First-principles data

* FeRuO4 (No. 65): r2SCAN+U heat of formation -1.39 eV per atom
* C5H8N2Cl2 (No. 63): r2SCAN+D4 heat of formation -0.17 eV per atom
* LiPaO3 (No. 71): r²SCAN heat of formation -3.32 eV per atom
* Tl6Cr2O7 (No. 174): r²SCAN heat of formation -1.18 eV per atom
* AsBr3Cl2 (No. 194): r2SCAN+D4 heat of formation -0.36 eV per atom
* hexagonal CsNiF3 (P63/mmc): r²SCAN heat of formation -2.59 eV per atom
* Zr2TiO3S3 (No. 157): r2SCAN+D4 heat of formation -2.50 eV per atom
* NaMnP (P4/nmm): r2SCAN+rVV10 heat of formation -0.70 eV per atom
* Rb6K3Rh2O9 (No. 12): r²SCAN heat of formation -1.24 eV per atom
* CuNi2(HPO4)2(OH)2 (No. 14): r²SCAN heat of formation -1.58 eV per atom
* KMnIn2Cl5 (No. 123): r2SCAN+rVV10 heat of formation -1.47 eV per atom
* Co2CrO6 (P-31m): r2SCAN+rVV10 heat of formation -1.34 eV per atom
* BaCo2O4 (P21/m): HSE heat of formation -1.77 eV per atom
* Na2Pd3Pb4 (No. 191): r²SCAN heat of formation -0.25 eV per atom
* MnReF6 (No. 87): r2SCAN+U heat of formation -2.58 eV per atom
* Cs3CoFeO5 (No. 6): PBE+U heat of formation -1.52 eV per atom
* Hf2CN (No. 123): r²SCAN heat of formation -1.56 eV per atom
* CuCO2F (No. 121): r2SCAN+D4 heat of formation -1.18 eV per atom
* Mn4CSe2 (No. 98): r²SCAN heat of formation -0.20 eV per atom
* K2Mo5O15 (P21/m): r2SCAN+rVV10 heat of formation -2.21 eV per atom
* Mn6Pt2N (No. 123): GGA-PBE heat of formation -0.29 eV per atom
* Y2FeGe6 (No. 38): r²SCAN heat of formation -0.39 eV per atom
* Na2PtO2 (No. 71): r2SCAN+rVV10 heat of formation -1.20 eV per atom
* CaPt6B3 (No. 164): r²SCAN heat of formation -0.50 eV per atom